First-principles data

- m-hafnium(IV) oxide, gold-for-hafnium substitution (Au_Hf), net spin 1 μB at charge -4 and 0 μB at charge -5: HISS (remark: it has rearranged away from the named sites; one charge is never the lowest (negative U); an unsure charge correction; the host also self-traps holes; such values missed their lab check) classical (Franck-Condon) emission energy for radiative hole capture at charge -5 3.68 eV, vertical hole photoionization energy of the defect in charge state -4 6.47 eV